DD-RSH-CAM run on 4H-SiC (P63mc), La on Si's site, on the 2a site with 4 C neighbours at a mean 1.88 Å finished: shortest La–C bond length, q = -1 = 2.31 Å, lanthanum displacement from the lattice site in the -1 charge state = 0.02 Å